Compound & System & Functional & Remark & Result \\
\hline
W(110) (clean surface) & reaction RuCp2 → C10H9Ru* + H* (by C-H scission; RuCp2 = bis(cyclopentadienyl)ruthenium), 1.13 nm² periodic slab model & rev-vdW-DF2//r²SCAN+rVV10 & not checked against measurements & reaction energy (from the separated reactants to the adsorbed products) -3.81 eV \\
dissociation of adsorbed BBB into adsorbed B2 and B on the Al/Sc-terminated Al3Sc(111) surface & - & r²SCAN+rVV10//rev-vdW-DF2 & not checked against measurements; the surface itself rearranges; an adsorbed atom has sunk below the surface & reaction energy (each species adsorbed separately) -0.78 eV \\